Calculated properties

Task: estimate the r2SCAN+rVV10 result for NbO2Cl in P2_1/m.
Answer: D_calc 3.65 g/cm^3, ΔE vs. competing phases 16 meV per atom and cohesion energy 5.96 eV/atom

Task: estimate the DFT (r2SCAN) result for Y2PtO2 in P-3m1.
Answer: D_calc 7.91 g/cm^3, ΔE vs. competing phases 189 meV per atom and cohesion energy 6.74 eV/atom

Q: What does DFT (r2SCAN) give for Cu7Zn4S8 in R3m?
A: The D_calc is 4.98 g/cm^3, the ΔE vs. competing phases is 33 meV per atom, the cohesion energy is 3.51 eV/atom and the electronic density of states at the Fermi level N(EF) is 0.21 per eV per atom.

Task: estimate the DFT (r2SCAN) result for Ac2RuPtGe2 in Imm2.
Answer: D_calc 10.14 g/cm^3, ΔE vs. competing phases 80 meV per atom, cohesion energy 5.33 eV/atom and electronic density of states at the Fermi level N(EF) 0.43 per eV per atom

Task: estimate the vdW-DF3-opt2 result for YGaI in P-3m1.
Answer: D_calc 5.59 g/cm^3, ΔE vs. competing phases -68 meV per atom and electronic density of states at the Fermi level N(EF) 0.23 per eV per atom

Task: estimate the rev-vdW-DF2 result for SrAs2O6 in P-31m.
Answer: D_calc 4.86 g/cm^3

Q: What does DFT (r2SCAN) give for Ag2RhO2 in P-3m1?
A: The D_calc is 8.42 g/cm^3, the ΔE vs. competing phases is 15 meV per atom, the cohesion energy is 3.92 eV/atom and the electronic density of states at the Fermi level N(EF) is 0.41 per eV per atom.

Q: What does DFT (r2SCAN) give for CsIr2Si2 in I4/mmm?
A: The D_calc is 7.84 g/cm^3, the ΔE vs. competing phases is 82 meV per atom, the cohesion energy is 5.36 eV/atom and the electronic density of states at the Fermi level N(EF) is 0.49 per eV per atom.

Task: estimate the DFT (r2SCAN) result for Cs3Gd(PO4)2 in P2_1.
Answer: D_calc 4.54 g/cm^3, ΔE vs. competing phases -29 meV per atom and cohesion energy 5.30 eV/atom

Q: What does r2SCAN+rVV10 give for Tl3ErBr6 in C2?
A: The D_calc is 5.57 g/cm^3 and the ΔE vs. competing phases is 39 meV per atom.

Task: estimate the DFT (r2SCAN) result for Ni4Al3Si5 in R3m.
Answer: D_calc 4.69 g/cm^3, ΔE vs. competing phases 7 meV per atom, cohesion energy 4.90 eV/atom and electronic density of states at the Fermi level N(EF) 0.24 per eV per atom

Task: estimate the DFT (r2SCAN) result for Tb3Cu4Si4 in Immm.
Answer: D_calc 7.58 g/cm^3, ΔE vs. competing phases 14 meV per atom and electronic density of states at the Fermi level N(EF) 0.20 per eV per atom

Task: estimate the r2SCAN+rVV10 result for ScVSb in Cmcm.
Answer: D_calc 5.72 g/cm^3, cohesion energy 4.64 eV/atom and electronic density of states at the Fermi level N(EF) 0.486 per eV per atom

Q: What does r2SCAN+rVV10 give for BaBeS2 in P2_1/c?
A: The D_calc is 3.87 g/cm^3, the ΔE vs. competing phases is 46 meV per atom and the cohesion energy is 4.86 eV/atom.

Task: estimate the r2SCAN+rVV10 result for W2MoSe6 in Cmcm.
Answer: D_calc 8.37 g/cm^3, ΔE vs. competing phases -2 meV per atom and cohesion energy 5.00 eV/atom

Task: estimate the r2SCAN+rVV10 result for TiOBr2 in C2.
Answer: D_calc 4.28 g/cm^3, ΔE vs. competing phases 45 meV per atom and cohesion energy 4.74 eV/atom
In experiments on TiOBr2 (phase not stated), the density is 3.42 g/cm³ (293 K).